Calculated properties

Task: estimate the PBE0 result for GaAuMg2S4 (I-42m, no. 121).
Answer: calculated lowest direct bandgap 3.319 eV

Task: estimate the DFT (r2SCAN) result for Al3In2N5 (R-3m, no. 166).
Answer: calculated lowest direct bandgap 2.926 eV